Simulation summary

PBE gives a (11-20)-oriented surface of Cu1 Ga1 S1 Se1 (space group P3m1) (thickness t = 3.9 Å) a calculated band-gap energy of 1.6 eV. When bulk Cu1 Ga1 S1 Se1 (I-42d) is measured, the optical gap is 1.92 eV (absorption).
rSCAN predicts that ilmenite CdSnO3 has a calculated band-gap energy of 1.8 eV. Experiment gives it a band gap of 3.07 eV (ilmenite).
HSE06@PBE predicts that a slab cut parallel to the (10-10) plane of Te1 Zn1 (~11 Å thick, outermost Te replaced by S) has a calculated band-gap energy of 2.3 eV.
HSE03 predicts that the (11-20) surface of Li2NbBiO6 (space group R-3) (7.8 Å film) has a calculated band-gap energy of 2.2 eV.
GW (G₀W₀@PBE) gives cubic perovskite SrTiO3 a calculated band-gap energy of 3.3 eV. Experimentally, it has a band gap of 3.2 eV (cubic perovskite).
r²SCAN gives a (0001) film of Pb (about 15 Å thick, with Sb for the outermost Pb) a calculated band-gap energy of 0.0 eV.
HSE06 predicts that an isolated sheet of Hf2 Pt2 S5 Se3 has a calculated band-gap energy of 1.7 eV.
r2SCAN+rVV10 gives Al1 Ga1 In2 N8 Sc4 (space group Cm) a calculated band-gap energy of 1.4 eV.